## AuCu₃Al₂(001) (I4₁/amd, No. 141), 23.0 Å slab
HSE06 results
calculated band gap: 0.00 eV

## AuCu₂In₄(100) (C2/m, No. 12), 7.1 Å slab
r2SCAN+SOC results
calculated band gap: 0.00 eV

## CsOsNO₃(010) (Pnma, No. 62), 10.9 Å slab
HISS+SOC results
calculated band gap: 4.78 eV

## gallium arsenide(100) (P4₂/mnm, No. 136), 6.9 Å slab
PBEsol results
calculated band gap: 0.81 eV
experiment: bulk GaAs (zincblende, F-43m): band gap = 1.4 eV

## ZrMnZnCu₃ (R3m, No. 160)
HSE06 results
calculated band gap: 0.00 eV

## In₃BiTe₄(100) (I4/mmm, No. 139), 9.4 Å slab
HISS results
calculated band gap: 0.00 eV

## TiNbNi2Zn2, (10-10) film, about 15 Å thick
SG4 results
calculated band gap: 0.00 eV

## MgHfBi (P4/nmm, No. 129)
HISS+SOC results
calculated band gap: 0.00 eV

## LaNiAs₂(100) (P4/nmm, No. 129), 4.0 Å slab
HSE12 results
calculated band gap: 0.00 eV

## pseudobrookite-type magnesium dititanate
WC results
calculated band gap: 2.80 eV
experiment: band gap = 3.6 eV (298 K)

## Ta₄W(100) (I4/m, No. 87), 10.9 Å slab
HSE06 results
calculated band gap: 0.00 eV

## SrPdIn (P-62m)
HSE06 results
calculated band gap: 0.00 eV